* Re(0001) coating on fluorite-type SrF2(111): r2SCAN+rVV10 interface distance d_int 2.47 angstrom
* GaN/amorphous NbYO4 interface: r2SCAN with hybrid band edges (remark: a learned potential made the glass; this method failed a lab check: barrier for electrons) ΔE_c (insulator relative to the semiconductor) 0.962 eV